First-principles data

According to GGA-PBE, NaK<sub>3</sub>Se<sub>2</sub> (P-4m2, #115) has a heat of formation of -1.07 eV per atom.
At the SevenNet-0+D3(BJ) (machine-learned potential) level, In<sub>2</sub>Ba<sub>3</sub>O<sub>6</sub> (I4/mmm, #139) shows a heat of formation of -2.29 eV per atom.
According to PBE+D3, a sheet of Bi<sub>3</sub>SbTe<sub>6</sub> (Pm, #6) (1 layer) has a heat of formation of -0.16 eV per atom.
At the GGA-PBEsol level, SiSn (R-3m, #166) shows a heat of formation of 0.22 eV per atom.
According to r2SCAN meta-GGA, ZnHgO<sub>2</sub> (Cmmm, #65) (remark: doubtful: it includes the strain energy of another functional's geometry) has a heat of formation of -0.90 eV per atom.
At the GGA-PBEsol level, AgRhBaAs<sub>2</sub> (I-4m2, #119) (remark: doubtful: it includes the strain energy of another functional's geometry) shows a heat of formation of -0.45 eV per atom.
According to GGA-PBEsol, delta-WN has a heat of formation of -0.31 eV per atom. In the lab, it shows a formation enthalpy of -24.5 kJ/mol (δ, WC-type, 298 K).
According to PBE+D3, AlGaInLuO<sub>6</sub> (Cm, #8) has a heat of formation of -2.41 eV per atom.
According to GGA-PBEsol, rutile HfO2 (P42/mnm) has a heat of formation of -3.63 eV per atom. In experiments on HfO2 (phase not stated), the formation enthalpy is -1146 kJ/mol.
At the GGA-PBEsol level, EuAg2Au3 (P6/mmm) shows a heat of formation of -0.34 eV per atom.
At the DFT-LDA level, Sr<sub>2</sub>Br<sub>3</sub>I (P-6m2, #187) shows a heat of formation of -2.09 eV per atom.
According to SevenNet-0 (machine-learned potential), AlLaO<sub>3</sub> (Imma, #74) has a heat of formation of -3.34 eV per atom. In the lab, La2Al2O6 (R-3c) shows a formation enthalpy of -3588 kJ/mol (298 K).
According to r2SCAN+D3(BJ)-ATM, RbKCs<sub>6</sub>Br<sub>4</sub>I<sub>4</sub> (C2/m, #12) (remark: doubtful: it includes the strain energy of another functional's geometry) has a heat of formation of -2.04 eV per atom.
According to optB88-vdW, Hf2ZrSTeSe4 (Cm) (remark: doubtful: it includes the strain energy of another functional's geometry) has a heat of formation of -1.43 eV per atom.
At the PET-OMat-S (machine-learned potential) level, FeNi<sub>3</sub> (Pmmn, #59) shows a heat of formation of -0.07 eV per atom.
At the GGA-PBE level, B27-TiB (remark: doubtful: it includes the strain energy of another functional's geometry) shows a heat of formation of -0.82 eV per atom. When it is measured, the formation enthalpy is -160 kJ/mol (298 K).
According to r2SCAN meta-GGA, Zr<sub>6</sub>CN<sub>5</sub> (C2/m, #12) has a heat of formation of -1.86 eV per atom.
At the r2SCAN meta-GGA level, Hf3W3C5 (Cm) shows a heat of formation of -0.56 eV per atom.
At the optB88-vdW level, CdSnO3 (C2/m) shows a heat of formation of -1.52 eV per atom.
At the GGA-PBEsol level, RuCuAl4 (I422) shows a heat of formation of -0.32 eV per atom.
At the rVV10 level, a sheet of PbGeBr2I2 (P2/m) (1 layer) shows a heat of formation of -0.84 eV per atom.
According to PBE+D3(BJ), NaK<sub>3</sub>TeSO<sub>8</sub> (P3m1, #156) (remark: doubtful: it includes the strain energy of another functional's geometry) has a heat of formation of -1.62 eV per atom.
At the r2SCAN meta-GGA level, GeSc2Te4 (I-4m2) (remark: doubtful: it includes the strain energy of another functional's geometry) shows a heat of formation of -0.91 eV per atom.
At the GGA-PBEsol level, Zn<sub>5</sub>S<sub>4</sub>Te (I-4m2, #119) (remark: doubtful: it includes the strain energy of another functional's geometry) shows a heat of formation of -0.68 eV per atom.